Task: estimate the r2SCAN meta-GGA result for W₂CoPt (No. 47).
Answer: ρ_calc 17.96 g/cm³, mean nearest-neighbor separation 2.621 Å, lattice parameter a 2.712 Å, cell parameter along the b axis 3.868 Å, unit-cell parameter c 5.478 Å and average Co-site bond length (12 nearest neighbors) 2.697 Å

Q: What does r²SCAN+rVV10 give for FeTeMoO₆ (No. 18) (remark: not the ground state)?
A: The ρ_calc is 5.343 g/cm³, the mean nearest-neighbor separation is 1.848 Å, the lattice parameter a is 5.004 Å, the cell parameter along the b axis is 5.278 Å, the unit-cell parameter c is 8.834 Å and the average Fe-site bond length (6 nearest neighbors) is 2.139 Å.